Calculated properties

BiSbSe3 [Pnma, no. 62] by HSE06, with r2SCAN's spin-orbit correction -> calculated band gap energy Eg of the photodiode material 0.90 eV
CuBS2 [Pca21], wavelength: 343, thickness: 2000, diameter: 80, bias: 5, gap: HSE06, bands: semilocal by HSE06, without spin-orbit coupling -> calculated band gap energy Eg of the photodiode material 3.10 eV
PbGa2O5 [Cmcm, no. 63], wavelength: 355, thickness: 2000, diameter: 80, bias: 5, gap: HSE06, bands: semilocal, permittivity: 15 by HSE06, with r2SCAN's spin-orbit correction (remark: with an input set by hand) -> calculated band gap energy Eg of the photodiode material 2.36 eV
Ca2Ga2O5 [Pbca, no. 61] by HSE06, with r2SCAN's spin-orbit correction -> calculated band gap energy Eg of the photodiode material 4.91 eV
HgGa2SiAs4 [I-42m, no. 121], wavelength: 940, thickness: 600, diameter: 5, bias: 1.2, gap: HSE06, bands: hse06 by HSE06, with r2SCAN's spin-orbit correction -> calculated band gap energy Eg of the photodiode material 0.82 eV
MgSnN2 [Pbam, no. 55], wavelength: 470, thickness: 500, diameter: 20, bias: 1.2, gap: HSE06, bands: semilocal by HSE06, with r2SCAN's spin-orbit correction -> calculated band gap energy Eg of the photodiode material 2.14 eV
Bi2O3 [P-421c], wavelength: 355, thickness: 2000, diameter: 50, bias: 3, gap: HSE06, bands: semilocal by HSE06, with r2SCAN's spin-orbit correction -> calculated band gap energy Eg of the photodiode material 2.51 eV
SiS2 [P42/mcm, no. 132], wavelength: 248, thickness: 2000, diameter: 50, bias: 3, gap: HSE06, bands: semilocal by HSE06, without spin-orbit coupling -> calculated band gap energy Eg of the photodiode material 4.21 eV